Calculations on the reaction MoH2Cp2* + O* → MoH2(cyclo[CCHCHCHCH])(Cp)* + OH* on Mo(111) with rev-vdW-DF2 (remark: further bonds break past the saddle) yield a net Bader charge on the adsorbate in the transition state of -2.90 e.